First-principles data

Crystal	Symmetry	System	Theory	Result
SmAlO3	No. 62	-	r2SCAN	average net Bader charge per Sm atom 2.19 e; average net Bader charge per Al atom 2.59 e; average net Bader charge per O atom -1.60 e
CaNiZnGe2	No. 119	-	r2SCAN	atomic volume 17.3 Å³ per atom
AgMnSnS4	No. 74	tin-119 Mössbauer spectra	r2SCAN	Sn Mössbauer shift δ (w.r.t. CaSnO3 or SnO2) 1.20 mm/s; nuclear quadrupole splitting of Sn -0.61 mm/s; zz component of the Sn electric-field-gradient tensor in its principal axis system 7.17 ×10²¹ V/m²; Sn quadrupolar asymmetry parameter ηQ 0.34
LaCuSn2	No. 63	-	r2SCAN	atomic volume 24.5 Å³ per atom
TlGa(SeO4)2	No. 12	-	r2SCAN	E(VB) − E(VB−1) 0.26 eV
Rb2CaMnF6	No. 225	-	HSE06	maximum absolute local magnetic moment on Mn (atomic-sphere integration) 4.28 μB
VGaAsO	P4/nmm	-	r2SCAN	heat of formation -1.04 eV per atom
Sc5CuIn4	No. 123	-	r2SCAN	imaginary part of the dielectric constant due to interband transitions at 3 eV 12; imaginary part of the dielectric constant due to interband transitions at 5 eV 11